Calculations on Cu₃SbSe₄ [P-43m] with DFT-r2SCAN yield a G of 21 GPa and a Young's modulus of 58 GPa. In the lab, Cu3SbSe4 (I-42m) shows a shear modulus of 19 GPa (298 K) and a Young's modulus of 53 GPa (298 K).

Calculations on TaSb3O7 [P21] with DFT-r2SCAN yield a ρ of 6.24 g/cm³, a ΔE vs. competing phases of 65 meV/atom and a crystal binding energy relative to isolated atoms of 5.12 eV atom⁻¹.

With DFT-r2SCAN, we obtain for Ir₂MnTi [Fm-3m] a ρ of 13.97 g/cm³, a ΔE vs. competing phases of -53 meV/atom, a crystal binding energy relative to isolated atoms of 6.32 eV atom⁻¹ and a density of states at the Fermi energy of 0.12 per eV per atom.

With DFT-r2SCAN, we obtain for GaSiO3 [I41/a] an EST (electron) of 0.97 eV and a self-trapped electron level depth of 1.84 eV.

With DFT-r2SCAN, we obtain for Hf₃GeO₈ [I-42m] a hole hopping activation energy Ea of 0.22 eV.

With r2SCAN+rVV10, we obtain for Y2SnSe [I41/amd] a mean atomic volume of 27 A^3/atom.

With PET-MAD, we obtain for Al₄ZrC₄ [P-3m1] (temperature: 1600) a maximum minus minimum axial CTE (300–1600 K, uMLIP MD) of 1.2 ppm/K.

Calculations on chromium titanium aluminium carbide (TiCr₂AlC₂) [P6₃/mmc] with DFT-r2SCAN yield a magnetization M of 0.0 μB/atom.

With DFT-r2SCAN, we obtain for the (0001) surface plane of Sc₅O₂ [R-3m] (remark: on (0001), next to Sc) a r2SCAN CH₄(g) dissociative chemisorption barrier of 0.661 eV, a TS energy for CH₄ bond scission calculated with the r2SCAN meta-GGA of 0.66 eV and an energy of dissociatively adsorbed CH₄ with adjacent fragments, using the r²SCAN functional of -1.29 eV.

With DFT-r2SCAN, we obtain for Cr₇Mo [R-3m] a mean atomic volume of 13 A^3/atom.

With DFT-r2SCAN, we obtain for Mo₂Nb₂Ta [Cmcm] an incompressibility of 217 GPa.

With an optimally tuned hybrid (PBE-based, with a spin-orbit correction), we obtain for SnBeCu₂Se₄ [I-4] a theoretical band gap indirectness (E_dir − Eg) from the optimally tuned hybrid of 0.00 eV.